First-principles data

## adsorbed Ti(C2H5)Cl3 + adsorbed H → adsorbed TiCl3 + adsorbed C2H6 on Al-terminated Al3Ti(110)
RPBE//rev-vdW-DF2 results
Ea relative to separately adsorbed reactants: 0.59 eV